Computed values

| Compound | Symmetry | Method | E(lowest collinear) − E(spin spiral) [meV per magnetic atom] | Magnitude of the spin-spiral wave vector q [° per nm] | Spin-spiral wavelength λ [Å] | Angular deviation δθ from collinearity for the nearest twisted spin pair in the magnetic spiral [°] |
|---|---|---|---|---|---|---|
| hexagonal FeIn2Ga2O6N | No. 186 | r2SCAN+U | 23.0 | 723 | 5 | 60 |
| Fe6In7AlO21 | P63/m | r2SCAN+U | 4.6 | 273 | 13 | 61 |